Simulation summary

Nb2CO2 (R-3m); rev-vdW-DF2; formation energy -1.8 eV/atom
CaLa2TiP4 (P2/m); vdW-DF-cx (remark: doubtful: it includes the strain energy of another functional's geometry); formation energy -1.3 eV/atom
ScHfTi2N4 (P2/m); optPBE-vdW (remark: doubtful: it includes the strain energy of another functional's geometry); formation energy -1.9 eV/atom
ZrTaNbReS8 (Cm); MS0 (remark: doubtful: it includes the strain energy of another functional's geometry); formation energy -1.0 eV/atom
PtMo2Se4Te2 (P-6m2); HSE06+D3(BJ) (remark: doubtful: it includes the strain energy of another functional's geometry); formation energy -0.4 eV/atom
AlGeP (P3m1); LDA; formation energy -0.3 eV/atom
HfZrSnSe6 (R-3); SOGGA11 (remark: doubtful: it includes the strain energy of another functional's geometry); formation energy -1.0 eV/atom
Sr2LaFe3O9 (P-3m1); GGA-PBEsol; formation energy -2.3 eV/atom